Simulation summary

slab model of the monoclinic ZrO2 (010) surface (P21/c, free-standing, 6 cation layers), biaxially strained by +3%, no adsorbates by r2SCAN+rVV10 (remark: not checked against measurements) → effective coordination number in cation layer 1 from the surface, averaged over both faces 5.2, effective coordination number in cation layer 2 from the surface, averaged over both faces 6.2, effective coordination number in cation layer 3 from the surface, averaged over both faces 6.4
Pca2_1 Hf0.5Zr0.5O2 (110) slab in vacuum (8 cation layers), 3 NH3 adsorbed for every 37 Å² of each face, alternately stacked Hf and Zr planes, polar direction parallel to c by r2SCAN+rVV10 (remark: not checked against measurements) → effective coordination number in cation layer 1 from the surface, averaged over both faces 6.4, effective coordination number in cation layer 2 from the surface, averaged over both faces 6.6, effective coordination number in cation layer 3 from the surface, averaged over both faces 6.8, effective coordination number in cation layer 4 from the surface, averaged over both faces 6.8
slab model of the monoclinic HfO2 (111) surface (P21/c, free-standing, 5 cation layers), H2O uptake: 5 per 49 Å² per face by r2SCAN+rVV10 (remark: not checked against measurements) → effective coordination number in cation layer 1 from the surface, averaged over both faces 6.8, effective coordination number in cation layer 2 from the surface, averaged over both faces 6.7, effective coordination number in cation layer 3 from the surface, averaged over both faces 6.8